According to B3LYP-D4/C-PCM, the third transition state in the aqueous cleavage of the Ga-O bond of Ga(OH)2(H2O)-OSi(OH)3 (a cluster model of a silicate of Ga) by HF with H3O⁺ (3 further explicit waters, etchant at 1 mol/L, its parts already together, a path on which the metal first binds the new group; at this point: Ga-O breaks) has a Ga-O distance (bond to the leaving group) of 2.589 Å and a magnitude of the imaginary frequency of 76 cm-1.